At the hybrid DFT (HSE06) level, CaSn2Se3 (Immm) (+2.25% shear strain between [001] and [010]) (remark: doubtful: the cells may differ in a second way, such as a distortion that only some of them made, so their differences needn't come from the stated change) shows a lowest zone-centre optic mode frequency (negative when imaginary) of 32.43 cm^-1.

According to DFT (r2SCAN), scheelite-type zirconium(IV) silicate (+0.8% biaxial strain in the (001) plane) has a strain energy of 1.942 meV/atom and an average in-plane stress (σ_xx + σ_yy)/2 (tensile > 0) of 3.906 GPa.

According to r²SCAN+D3(BJ), Ge3Ga3Sb3SeS2 (P31m) has a lowest zone-centre optic mode frequency (negative when imaginary) of 56.24 cm^-1.

At the DFT (r2SCAN) level, Sn8Si7C (R3m) (remark: without LO-TO splitting) shows a highest-frequency Γ mode without LO–TO splitting of 549 cm^-1.